## ordered Hf<sub>0.8</sub>Zr<sub>0.2</sub>C(110) (space group I4/mmm, no. 139), film 9.2 angstroms in thickness
HSE12s results
workfunction: 4.14 eV

## Ba<sub>2</sub>MgAl<sub>2</sub>As<sub>4</sub>(010) (space group C2/m, no. 12), film 8.1 angstroms in thickness
HSE12 results
calculated min. direct gap: 0.889 eV

## NiBiTe(11-20) (space group P3m1, no. 156), film 12.0 angstroms in thickness
SevenNet-l3i5 (machine-learned potential) results
surface formation energy: 0.46 J/m^2

## Al4GaInP6 (space group P1)
r²SCAN results
remark: doubtful
CBM effective mass: 0.34 m0

## BaW<sub>3</sub>Se<sub>3</sub> (space group P6<sub>3</sub>/m, no. 176)
optPBE-vdW results
cell volume per atom: 23.2 A^3/atom

## Cu<sub>2</sub>Al<sub>3</sub> (space group P-3m1, no. 164), Ni-for-Cu substitution, 1-in-12 replacement
r²SCAN results
energy of substitution: -1.38 eV

## Ti2In5 (space group P4/mbm), Tl substituting for In (site 1 of 2), 1 in 20
HSE results
energy of substitution: 0.50 eV

## Cs<sub>4</sub>HClBr<sub>2</sub> (space group P2/m, no. 10), Te-for-Br substitution (site 2 of 2), 1-in-8 replacement
r²SCAN results
energy of substitution: 3.07 eV

## Ni<sub>5</sub>Cu<sub>4</sub>(001) (space group I4/mmm, no. 139), film 3.5 angstroms in thickness
GGA-PBEsol results
density of states within about 0.2 eV of the Fermi energy: 1.490 states/eV per atom
degree of spin polarisation around E<sub>F</sub>: -69.43 %
max. atomic spin moment m<sub>s</sub>: 0.650 Bohr magnetons

## Mn<sub>4</sub>AuC<sub>2</sub>As (space group P-6m2, no. 187)
GGA-PBEsol results
total magnetic moment per atom: 1.01 μ_B/atom

## SnInO<sub>4</sub> (space group I-4m2, no. 119)
GGA-PBEsol results
density of states within about 0.4 eV of the Fermi energy: 1.057 states/eV per atom

## Au<sub>5</sub>Ag<sub>6</sub>Ga(001) (space group Immm, no. 71), film 17.9 angstroms in thickness
HISS results
remark: doubtful: it includes the strain energy of another functional's geometry
surface formation energy: 0.94 J/m^2